{"formula": "Ge3Si", "sg": "P-4m2", "case": "interstitial Zn", "xc": "r²SCAN, against HSE06's band edges", "defect's donor level, below the conduction-band bottom [eV]": 0.72, "defect's deepest level, from the nearer band edge [eV]": 0.19}
{"formula": "La3Sb5O12", "sg": "I-43m", "case": "N on O's site", "xc": "r²SCAN, against HSE06's band edges", "defect's donor level, below the conduction-band bottom [eV]": 2.90, "depth of N's deepest level [eV]": 1.60, "defect's acceptor level, above the valence-band top [eV]": 1.60}
{"formula": "Hg3MgSe4", "sg": "P-43m", "case": "point defect Li_i", "xc": "a hydrogen-like model (on r²SCAN+rVV10's band mass)", "remark": "a hydrogen-like estimate", "defect's donor level, below the conduction-band bottom [eV]": 0.00, "defect's deepest level, from the nearer band edge [eV]": 0.00}
{"formula": "HgMgSeS", "sg": "R3m", "case": "point defect Cl_i", "xc": "r²SCAN+rVV10, against HSE06's band edges", "defect's donor level, below the conduction-band bottom [eV]": 0.62, "defect's acceptor level, above the valence-band top [eV]": 0.62, "defect's deepest level, from the nearer band edge [eV]": 0.62}
{"formula": "zinc telluride (ZnTe)", "sg": "P6_422", "case": "point defect Li_i", "xc": "a hydrogen-like model (on r²SCAN+rVV10's band mass)", "remark": "a hydrogen-like estimate", "defect's donor level, below the conduction-band bottom [eV]": 0.01, "defect's deepest level, from the nearer band edge [eV]": 0.01}
{"formula": "Ag2Al2Se3S", "sg": "C2", "case": "As on S's site", "xc": "r²SCAN, against HSE06's band edges", "defect's donor level, below the conduction-band bottom [eV]": 2.10, "defect's acceptor level, above the valence-band top [eV]": 1.34, "defect's deepest level, from the nearer band edge [eV]": 1.16}
{"formula": "γ-yttrium pyrosilicate", "case": "point defect Br_i", "xc": "r²SCAN, against HSE06's band edges", "defect's donor level, below the conduction-band bottom [eV]": 4.33, "defect's acceptor level, above the valence-band top [eV]": 2.47, "defect's deepest level, from the nearer band edge [eV]": 2.47}
{"formula": "Cd2TeSe", "sg": "P-4m2", "case": "point defect Bi_Se", "xc": "r²SCAN+rVV10, against HSE06's band edges", "defect's donor level, below the conduction-band bottom [eV]": 1.10, "defect's acceptor level, above the valence-band top [eV]": 0.94, "defect's deepest level, from the nearer band edge [eV]": 0.41, "peak of the defect's emission [eV]": 0.69, "defect's classical barrier to capture [eV]": 0.48}
{"formula": "CdMgGe2As4", "sg": "I-4", "case": "point defect Cl_i", "xc": "r²SCAN+rVV10, against HSE06's band edges", "defect's donor level, below the conduction-band bottom [eV]": 0.31, "defect's acceptor level, above the valence-band top [eV]": 1.01, "defect's deepest level, from the nearer band edge [eV]": 0.31}
{"formula": "Al14Ca11O32", "sg": "C2", "case": "point defect Au_Al", "xc": "r²SCAN, against HSE06's band edges", "defect's donor level, below the conduction-band bottom [eV]": 3.47, "defect's acceptor level, above the valence-band top [eV]": 3.62, "defect's deepest level, from the nearer band edge [eV]": 1.43}
{"formula": "Al3GaN4", "sg": "Pm", "case": "point defect Cr_Ga", "xc": "r²SCAN, against HSE06's band edges", "defect's donor level, below the conduction-band bottom [eV]": 2.16, "defect's acceptor level, above the valence-band top [eV]": 3.92, "defect's deepest level, from the nearer band edge [eV]": 2.16, "peak of the defect's emission [eV]": 2.04, "defect's classical barrier to capture [eV]": 1.43}
{"formula": "Cu3Ag3P2S8", "sg": "P1", "case": "point defect Co_i", "xc": "r²SCAN, against HSE06's band edges", "defect's donor level, below the conduction-band bottom [eV]": 1.45, "defect's acceptor level, above the valence-band top [eV]": 1.94, "defect's deepest level, from the nearer band edge [eV]": 0.89}
{"formula": "ZnMgS2", "sg": "P-4m2", "case": "point defect Na_i", "xc": "r²SCAN, against HSE06's band edges", "defect's donor level, below the conduction-band bottom [eV]": 0.25, "defect's acceptor level, above the valence-band top [eV]": 3.56, "defect's deepest level, from the nearer band edge [eV]": 0.25}
{"formula": "MoSr3O6", "sg": "R-3", "case": "point defect Na_i", "xc": "r²SCAN, against HSE06's band edges", "defect's donor level, below the conduction-band bottom [eV]": 0.98, "defect's deepest level, from the nearer band edge [eV]": 0.98}
{"formula": "HgMg2Te3", "sg": "Cc", "case": "point defect I_i", "xc": "r²SCAN+rVV10, against HSE06's band edges", "defect's donor level, below the conduction-band bottom [eV]": 0.58, "defect's deepest level, from the nearer band edge [eV]": 0.58}
{"formula": "SiSeS", "sg": "P2_1/c", "case": "point defect Ni_Si", "xc": "r²SCAN+rVV10, against HSE06's band edges", "defect's donor level, below the conduction-band bottom [eV]": 2.94, "defect's acceptor level, above the valence-band top [eV]": 1.32, "defect's deepest level, from the nearer band edge [eV]": 1.32}